Relaxed structures from a DFT study of the reaction Zn(C2H5)2(g) → ZnC2H5* + C2H5* (dissociative adsorption; ZnC2H5 goes to the P atom and C2H5 to the Ga atom) at the two atoms of one dimer (bare Ga and bare P) on clean GaP(001)-2×4 with mixed dimers

They can include metastable forms, forms that only their symmetry keeps from distorting, and reference structures, such as a clean host or a free molecule. Many lattices were held, and may come from another functional. Learned potentials proposed many of the starting structures, and made any amorphous part.

A slab (4 C, 50 Ga, 34 H, 50 P and 1 Zn atoms), relaxed in r2SCAN+rVV10 with the first 56 atoms held:
139
Lattice="15.3776 0 0 0 15.3776 0 0 0 27.5" pbc="T T F"
H 0.835 0 6
H 3.01 0 6
H 6.854 0 6
H 8.524 0 6
H 10.698 0 6
H 14.543 0 6
H 3.01 3.844 6
H 4.679 3.844 6
H 6.854 3.844 6
H 10.698 3.844 6
H 12.368 3.844 6
H 14.543 3.844 6
H 0.835 7.689 6
H 3.01 7.689 6
H 6.854 7.689 6
H 8.524 7.689 6
H 10.698 7.689 6
H 14.543 7.689 6
H 3.01 11.533 6
H 4.679 11.533 6
H 6.854 11.533 6
H 10.698 11.533 6
H 12.368 11.533 6
H 14.543 11.533 6
P 1.922 0 6.929
P 5.767 0 6.929
P 9.611 0 6.929
P 13.455 0 6.929
P 1.922 3.844 6.929
P 5.767 3.844 6.929
P 9.611 3.844 6.929
P 13.455 3.844 6.929
P 1.922 7.689 6.929
P 5.767 7.689 6.929
P 9.611 7.689 6.929
P 13.455 7.689 6.929
P 1.922 11.533 6.929
P 5.767 11.533 6.929
P 9.611 11.533 6.929
P 13.455 11.533 6.929
Ga 1.922 1.922 8.288
Ga 5.767 1.922 8.288
Ga 9.611 1.922 8.288
Ga 13.455 1.922 8.288
Ga 1.922 5.767 8.288
Ga 5.767 5.767 8.288
Ga 9.611 5.767 8.288
Ga 13.455 5.767 8.288
Ga 1.922 9.611 8.288
Ga 5.767 9.611 8.288
Ga 9.611 9.611 8.288
Ga 13.455 9.611 8.288
Ga 1.922 13.455 8.288
Ga 5.767 13.455 8.288
Ga 9.611 13.455 8.288
Ga 13.455 13.455 8.288
P 3.851 1.918 9.621
P 11.56 1.915 9.621
P 7.705 1.968 9.626
P 7.705 5.718 9.599
P 3.85 5.769 9.623
P 11.561 5.773 9.625
P 3.851 9.599 9.621
P 11.562 9.595 9.623
P 7.705 9.656 9.626
P 7.705 13.413 9.6
P 3.849 13.465 9.624
P 11.562 13.472 9.626
P 0.021 1.958 9.734
P 0.021 5.737 9.743
P 0.021 9.64 9.731
P 0.021 13.43 9.739
Ga 3.91 0.008 10.946
Ga 3.912 7.684 10.948
Ga 7.74 7.672 10.891
Ga 7.736 15.365 10.894
Ga 11.658 0.012 10.959
Ga 3.915 3.84 11.002
Ga 11.53 3.839 10.996
Ga 7.764 3.861 11.022
Ga 11.659 7.684 10.96
Ga 3.913 11.529 10.985
Ga 11.532 11.531 10.976
Ga 7.766 11.554 11.012
Ga 0.041 0.01 11.127
Ga 0.049 7.695 11.132
Ga 0.08 3.842 11.209
Ga 0.083 11.529 11.182
P 5.841 7.613 12.22
P 9.68 7.618 12.185
P 5.835 15.334 12.232
P 9.679 15.337 12.194
P 5.862 3.891 12.374
P 9.625 3.89 12.407
P 5.857 11.584 12.354
P 9.633 11.583 12.387
P 2.061 0.04 12.505
P 13.391 3.83 12.533
P 2.068 7.689 12.51
P 13.404 11.515 12.519
P 13.455 0.04 12.561
P 2.092 3.836 12.584
P 13.459 7.688 12.558
P 2.083 11.51 12.574
Ga 3.109 13.494 13.403
Ga 12.384 13.483 13.407
Ga 3.246 1.913 13.526
Ga 12.239 1.922 13.534
Ga 3.204 5.786 13.462
Ga 12.308 5.774 13.456
Ga 5.841 9.539 13.531
Ga 9.679 9.527 13.535
Ga 3.212 9.564 13.487
Ga 12.301 9.58 13.478
Ga 9.553 1.848 13.605
Ga 5.922 1.864 13.611
Ga 5.771 5.838 13.844
Ga 9.742 5.854 13.834
Ga 5.614 13.512 13.81
Ga 9.877 13.529 13.8
Ga 7.743 14.482 14.735
P 7.761 9.033 14.912
P 7.742 1.448 15.112
Ga 7.765 6.482 15.285
Zn 7.64 10.699 16.39
C 7.714 6.255 17.258
H 7.647 5.174 17.434
H 6.609 12.714 17.441
H 5.592 6.672 17.524
H 8.36 12.794 17.543
H 8.677 6.582 17.663
C 7.502 12.126 17.689
H 6.632 8.069 17.781
C 6.559 6.985 17.931
H 6.533 6.81 19.013
C 7.441 11.637 19.14
H 6.583 10.982 19.313
H 8.336 11.074 19.417
H 7.356 12.474 19.842

A slab (4 C, 50 Ga, 34 H, 50 P and 1 Zn atoms), relaxed in r2SCAN+rVV10 with the first 56 atoms held:
139
Lattice="15.3776 0 0 0 15.3776 0 0 0 27.5" pbc="T T F"
H 0.835 0 6
H 3.01 0 6
H 6.854 0 6
H 8.524 0 6
H 10.698 0 6
H 14.543 0 6
H 3.01 3.844 6
H 4.679 3.844 6
H 6.854 3.844 6
H 10.698 3.844 6
H 12.368 3.844 6
H 14.543 3.844 6
H 0.835 7.689 6
H 3.01 7.689 6
H 6.854 7.689 6
H 8.524 7.689 6
H 10.698 7.689 6
H 14.543 7.689 6
H 3.01 11.533 6
H 4.679 11.533 6
H 6.854 11.533 6
H 10.698 11.533 6
H 12.368 11.533 6
H 14.543 11.533 6
P 1.922 0 6.929
P 5.767 0 6.929
P 9.611 0 6.929
P 13.455 0 6.929
P 1.922 3.844 6.929
P 5.767 3.844 6.929
P 9.611 3.844 6.929
P 13.455 3.844 6.929
P 1.922 7.689 6.929
P 5.767 7.689 6.929
P 9.611 7.689 6.929
P 13.455 7.689 6.929
P 1.922 11.533 6.929
P 5.767 11.533 6.929
P 9.611 11.533 6.929
P 13.455 11.533 6.929
Ga 1.922 1.922 8.288
Ga 5.767 1.922 8.288
Ga 9.611 1.922 8.288
Ga 13.455 1.922 8.288
Ga 1.922 5.767 8.288
Ga 5.767 5.767 8.288
Ga 9.611 5.767 8.288
Ga 13.455 5.767 8.288
Ga 1.922 9.611 8.288
Ga 5.767 9.611 8.288
Ga 9.611 9.611 8.288
Ga 13.455 9.611 8.288
Ga 1.922 13.455 8.288
Ga 5.767 13.455 8.288
Ga 9.611 13.455 8.288
Ga 13.455 13.455 8.288
P 3.85 1.915 9.618
P 11.562 1.916 9.616
P 7.705 1.974 9.625
P 7.705 5.722 9.603
P 3.851 5.77 9.627
P 11.56 5.775 9.629
P 3.849 9.604 9.619
P 11.562 9.598 9.621
P 7.705 9.658 9.627
P 7.704 13.41 9.601
P 3.85 13.463 9.625
P 11.561 13.467 9.627
P 0.021 1.955 9.732
P 0.02 5.739 9.742
P 0.021 9.644 9.733
P 0.021 13.428 9.741
Ga 3.908 0.006 10.947
Ga 11.666 0.013 10.949
Ga 3.912 7.692 10.944
Ga 7.737 7.677 10.895
Ga 7.734 15.367 10.888
Ga 3.915 3.833 10.998
Ga 11.529 3.836 10.993
Ga 7.765 3.865 11.026
Ga 11.658 7.692 10.958
Ga 3.913 11.527 10.993
Ga 11.53 11.526 10.985
Ga 7.764 11.552 11.021
Ga 0.045 0.008 11.131
Ga 0.043 7.697 11.129
Ga 0.081 3.842 11.198
Ga 0.082 11.53 11.195
P 5.835 7.639 12.228
P 9.68 7.641 12.194
P 5.833 15.328 12.224
P 9.685 15.342 12.172
P 5.859 3.871 12.375
P 9.628 3.874 12.411
P 5.856 11.573 12.366
P 9.629 11.572 12.399
P 2.064 0.034 12.506
P 13.397 3.815 12.529
P 2.064 7.721 12.505
P 13.399 11.512 12.525
P 13.457 0.036 12.556
P 2.087 3.819 12.578
P 13.457 7.715 12.562
P 2.087 11.516 12.579
Ga 3.121 5.796 13.411
Ga 12.382 5.777 13.423
Ga 3.13 13.493 13.421
Ga 12.373 13.483 13.406
Ga 3.259 1.894 13.537
Ga 12.234 1.905 13.541
Ga 3.238 9.59 13.522
Ga 12.268 9.599 13.523
Ga 5.944 1.841 13.617
Ga 9.543 1.827 13.61
Ga 5.894 9.548 13.595
Ga 9.612 9.533 13.596
Ga 5.634 5.816 13.803
Ga 9.869 5.834 13.802
Ga 5.644 13.51 13.81
Ga 9.86 13.543 13.776
Ga 7.751 6.726 14.798
Ga 7.754 14.45 14.777
P 7.749 9.1 15.043
P 7.749 1.435 15.13
H 8.406 12.075 16.281
H 5.887 11.639 16.412
H 7.51 13.494 16.876
H 7.006 6.437 16.98
C 7.773 12.431 17.101
H 8.717 6.903 17.241
C 6.543 11.558 17.291
Zn 7.038 9.659 17.484
C 7.752 6.741 17.74
H 8.402 12.48 17.996
H 5.957 11.907 18.149
H 7.879 5.854 18.374
C 7.288 7.985 18.487
H 6.346 7.771 19.007
H 8.012 8.212 19.283

A slab (4 C, 50 Ga, 34 H, 50 P and 1 Zn atoms), relaxed in r2SCAN+rVV10 with the first 56 atoms held:
139
Lattice="15.3776 0 0 0 15.3776 0 0 0 27.5" pbc="T T F"
H 0.835 0 6
H 3.01 0 6
H 6.854 0 6
H 8.524 0 6
H 10.698 0 6
H 14.543 0 6
H 3.01 3.844 6
H 4.679 3.844 6
H 6.854 3.844 6
H 10.698 3.844 6
H 12.368 3.844 6
H 14.543 3.844 6
H 0.835 7.689 6
H 3.01 7.689 6
H 6.854 7.689 6
H 8.524 7.689 6
H 10.698 7.689 6
H 14.543 7.689 6
H 3.01 11.533 6
H 4.679 11.533 6
H 6.854 11.533 6
H 10.698 11.533 6
H 12.368 11.533 6
H 14.543 11.533 6
P 1.922 0 6.929
P 5.767 0 6.929
P 9.611 0 6.929
P 13.455 0 6.929
P 1.922 3.844 6.929
P 5.767 3.844 6.929
P 9.611 3.844 6.929
P 13.455 3.844 6.929
P 1.922 7.689 6.929
P 5.767 7.689 6.929
P 9.611 7.689 6.929
P 13.455 7.689 6.929
P 1.922 11.533 6.929
P 5.767 11.533 6.929
P 9.611 11.533 6.929
P 13.455 11.533 6.929
Ga 1.922 1.922 8.288
Ga 5.767 1.922 8.288
Ga 9.611 1.922 8.288
Ga 13.455 1.922 8.288
Ga 1.922 5.767 8.288
Ga 5.767 5.767 8.288
Ga 9.611 5.767 8.288
Ga 13.455 5.767 8.288
Ga 1.922 9.611 8.288
Ga 5.767 9.611 8.288
Ga 9.611 9.611 8.288
Ga 13.455 9.611 8.288
Ga 1.922 13.455 8.288
Ga 5.767 13.455 8.288
Ga 9.611 13.455 8.288
Ga 13.455 13.455 8.288
P 3.849 1.916 9.616
P 11.561 1.914 9.618
P 7.706 1.974 9.626
P 7.705 5.722 9.603
P 3.851 5.77 9.627
P 11.56 5.775 9.629
P 3.85 9.604 9.619
P 11.56 9.598 9.622
P 7.706 9.661 9.627
P 7.704 13.411 9.601
P 3.85 13.462 9.625
P 11.561 13.468 9.626
P 0.02 1.955 9.732
P 0.02 5.739 9.742
P 0.021 9.645 9.733
P 0.021 13.427 9.742
Ga 3.906 0.008 10.944
Ga 3.911 7.692 10.943
Ga 7.738 7.678 10.89
Ga 7.737 15.368 10.888
Ga 11.662 0.01 10.954
Ga 3.915 3.833 10.997
Ga 11.528 3.835 10.992
Ga 7.765 3.866 11.027
Ga 11.656 7.691 10.96
Ga 3.914 11.527 10.995
Ga 11.53 11.528 10.986
Ga 7.765 11.555 11.023
Ga 0.042 0.008 11.13
Ga 0.042 7.698 11.128
Ga 0.08 3.842 11.196
Ga 0.082 11.531 11.198
P 5.837 7.638 12.225
P 9.677 7.641 12.197
P 5.832 15.332 12.217
P 9.683 15.335 12.182
P 5.858 3.87 12.374
P 9.628 3.873 12.412
P 5.857 11.572 12.368
P 9.631 11.577 12.401
P 2.063 0.036 12.504
P 13.397 3.814 12.528
P 2.064 7.726 12.505
P 13.398 11.513 12.527
P 13.455 0.035 12.558
P 2.086 3.818 12.577
P 13.456 7.718 12.562
P 2.088 11.514 12.581
Ga 3.112 5.798 13.405
Ga 12.384 5.778 13.418
Ga 3.129 13.495 13.415
Ga 12.374 13.481 13.414
Ga 3.26 1.894 13.538
Ga 12.234 1.905 13.541
Ga 3.244 9.59 13.528
Ga 12.262 9.601 13.525
Ga 5.945 1.841 13.615
Ga 9.544 1.827 13.61
Ga 5.908 9.543 13.596
Ga 9.606 9.537 13.597
Ga 5.619 5.811 13.803
Ga 9.874 5.83 13.81
Ga 5.64 13.516 13.803
Ga 9.861 13.537 13.798
Ga 7.737 6.751 14.749
Ga 7.746 14.454 14.775
P 7.749 1.438 15.129
P 7.757 9.114 15.066
H 5.594 11.843 16.189
H 8.145 11.981 16.296
H 7.368 13.462 16.906
H 5.615 7.29 16.951
C 6.152 11.642 17.118
C 7.488 12.368 17.082
Zn 6.303 9.692 17.249
C 6.061 7.831 17.799
H 7.068 7.403 17.924
H 5.529 12.03 17.933
H 8.035 12.29 18.027
H 4.211 7.983 18.948
C 5.231 7.602 19.064
H 5.149 6.54 19.327
H 5.663 8.114 19.929

A slab (4 C, 50 Ga, 34 H, 50 P and 1 Zn atoms), relaxed in r2SCAN+rVV10 with the first 56 atoms held:
139
Lattice="15.3776 0 0 0 15.3776 0 0 0 27.5" pbc="T T F"
H 0.835 0 6
H 3.01 0 6
H 6.854 0 6
H 8.524 0 6
H 10.698 0 6
H 14.543 0 6
H 3.01 3.844 6
H 4.679 3.844 6
H 6.854 3.844 6
H 10.698 3.844 6
H 12.368 3.844 6
H 14.543 3.844 6
H 0.835 7.689 6
H 3.01 7.689 6
H 6.854 7.689 6
H 8.524 7.689 6
H 10.698 7.689 6
H 14.543 7.689 6
H 3.01 11.533 6
H 4.679 11.533 6
H 6.854 11.533 6
H 10.698 11.533 6
H 12.368 11.533 6
H 14.543 11.533 6
P 1.922 0 6.929
P 5.767 0 6.929
P 9.611 0 6.929
P 13.455 0 6.929
P 1.922 3.844 6.929
P 5.767 3.844 6.929
P 9.611 3.844 6.929
P 13.455 3.844 6.929
P 1.922 7.689 6.929
P 5.767 7.689 6.929
P 9.611 7.689 6.929
P 13.455 7.689 6.929
P 1.922 11.533 6.929
P 5.767 11.533 6.929
P 9.611 11.533 6.929
P 13.455 11.533 6.929
Ga 1.922 1.922 8.288
Ga 5.767 1.922 8.288
Ga 9.611 1.922 8.288
Ga 13.455 1.922 8.288
Ga 1.922 5.767 8.288
Ga 5.767 5.767 8.288
Ga 9.611 5.767 8.288
Ga 13.455 5.767 8.288
Ga 1.922 9.611 8.288
Ga 5.767 9.611 8.288
Ga 9.611 9.611 8.288
Ga 13.455 9.611 8.288
Ga 1.922 13.455 8.288
Ga 5.767 13.455 8.288
Ga 9.611 13.455 8.288
Ga 13.455 13.455 8.288
P 3.848 1.919 9.616
P 11.56 1.905 9.62
P 7.705 1.975 9.624
P 7.703 5.72 9.599
P 3.852 5.775 9.628
P 11.562 5.77 9.626
P 3.851 9.605 9.621
P 11.561 9.6 9.622
P 7.705 9.663 9.627
P 7.705 13.41 9.6
P 3.85 13.462 9.625
P 11.561 13.465 9.627
P 0.02 1.954 9.732
P 0.021 5.738 9.74
P 0.02 9.646 9.734
P 0.02 13.426 9.743
Ga 3.902 0.009 10.94
Ga 7.735 7.676 10.882
Ga 7.737 15.369 10.883
Ga 11.657 0.001 10.961
Ga 3.915 3.838 10.997
Ga 11.53 3.83 10.988
Ga 7.764 3.867 11.025
Ga 3.914 7.697 10.951
Ga 11.664 7.689 10.95
Ga 3.914 11.527 10.997
Ga 11.53 11.529 10.991
Ga 7.766 11.556 11.026
Ga 0.039 0.007 11.132
Ga 0.046 7.696 11.124
Ga 0.081 3.841 11.195
Ga 0.081 11.532 11.201
P 5.844 7.65 12.234
P 9.679 7.63 12.172
P 5.83 15.343 12.209
P 9.674 15.328 12.189
P 5.858 3.882 12.374
P 9.63 3.872 12.404
P 5.859 11.577 12.372
P 9.63 11.571 12.406
P 2.061 0.034 12.505
P 13.399 3.809 12.525
P 2.063 7.731 12.506
P 13.396 11.508 12.533
P 13.453 0.033 12.563
P 2.086 3.818 12.577
P 13.463 7.716 12.556
P 2.09 11.513 12.581
Ga 3.107 5.801 13.402
Ga 12.393 5.779 13.398
Ga 3.122 13.493 13.42
Ga 12.377 13.475 13.425
Ga 3.257 1.892 13.535
Ga 12.232 1.903 13.542
Ga 3.252 9.592 13.542
Ga 12.25 9.589 13.519
Ga 9.545 1.83 13.604
Ga 5.938 1.852 13.605
Ga 9.607 9.515 13.578
Ga 5.925 9.555 13.612
Ga 5.614 5.823 13.81
Ga 9.889 5.833 13.789
Ga 5.633 13.527 13.792
Ga 9.871 13.525 13.814
Ga 7.758 6.756 14.73
Ga 7.74 14.469 14.747
P 7.743 1.443 15.114
P 7.777 9.124 15.07
H 10.707 11.384 15.568
H 5.924 11.787 16.089
H 10.531 9.068 16.638
C 10.329 11.246 16.592
Zn 8.369 11.334 16.576
C 6.516 11.79 17.015
H 11.996 9.917 17.137
C 10.898 9.951 17.175
H 10.707 12.111 17.154
H 6.615 13.972 17.218
H 6.138 10.939 17.599
C 6.293 13.089 17.787
H 5.239 13.256 18.042
H 10.613 9.821 18.224
H 6.859 13.105 18.724
